Calculated properties

Formula & Space group & System & Method & Remark & Result \\
\hline
trigonal HfNiAuAl & P$\bar{3}$m1 & Ta-on-Hf substitution, 1 of 8 replaced & HSE06 & - & substitution energy 1.34 eV \\
rhombohedral Y$_{13}$PbAs$_{7}$Sb$_{7}$ & R3 & - & HSE06 & - & density of states within about 0.4 eV of the Fermi level 0.173 states/eV per atom \\
orthorhombic Co$_{10}$Ni$_{5}$Pt & Immm & - & EAM (force field) & - & volume 11.2 Å³/atom \\
Ti2Rh & I4/mmm & - & LAK & - & density of states within about 0.4 eV of the Fermi level 0.559 states/eV per atom \\
triclinic SbP (antimony phosphide) & P$\bar{1}$ & - & LDA & - & density of states within about 0.4 eV of the Fermi level 0.227 states/eV per atom \\
As2Se3 & P-3m1 & sheet, 3 layers & r²SCAN+D3(BJ) & - & electron affinity 4.55 eV \\
monoclinic IrSnSe (110) & P2$_{1}$/c & 8.6-Å-thick slab & LAK & doubtful: it includes the strain energy of another functional's geometry & surface energy 1.01 J/m2 \\
rhombohedral V$_{3}$Mo$_{2}$ (11$\bar{2}$0) & R$\bar{3}$m & 4.2-Å-thick slab & LDA & - & work function 4.36 eV \\
orthorhombic EuIn$_{2}$ & Imma & - & PET-OMat-S (machine-learned potential) & - & formation energy -0.49 eV/atom \\
CdHgOSe & Pca21 & (100) surface, 13.4 Å film & r2SCAN & - & electron affinity 5.07 eV \\
tetragonal Sc$_{4}$ZrCu$_{5}$ (110) & P4/mmm & 9.0-Å-thick slab & r2SCAN & - & mean distance to the nearest neighbour 2.651 Å; distance between the film's outermost nuclei 7.144 Å; shortest distance between two atoms 2.637 Å \\
monoclinic MoVS$_{3}$Se & Pm & - & HSE06+D3(BJ) & - & density of states within about 0.4 eV of the Fermi level 0.333 states/eV per atom \\